With PBE+D3(BJ), we obtain for GeSbSe (Pnna, No. 52) an E_f of -0.1 eV per atom.